{"compound": "MnP-type palladium monosilicide", "space_group": "Pnma", "system": "-1% biaxial strain in the (001) plane", "method": "PET-OMAD-S (machine-learned potential)", "energy difference ΔE with respect to the unstrained lattice [meV atom⁻¹]": 1.896, "mean in-plane normal stress in the tension-positive convention [GPa]": -2.116}
{"compound": "rhombohedral aluminum monoxycarbide (Al2CO)", "space_group": "R-3m", "system": "+2.25% biaxial strain in the (10-10) plane", "method": "DFT (r2SCAN)", "energy difference ΔE with respect to the unstrained lattice [meV atom⁻¹]": 13.13, "mean in-plane normal stress in the tension-positive convention [GPa]": 9.283}